LiV3Co4Sb4 (I-42m) was studied in r2SCAN shifted to the HSE06 gap, where its calculated absorption edge offset above Eg equals 0.41 eV, its energy at which direct absorption first reaches 10 per micrometre equals 1.88 eV, its direct optical absorption coefficient α at λ = 589 nm equals 40 per μm and its ideal PCE at 0.5 μm absorber thickness (direct transitions only) equals 20.3 %.
Cs3(BF4)F2 (Cmc2_1) was studied in r2SCAN, where its volume per atom equals 25 Å^3/atom.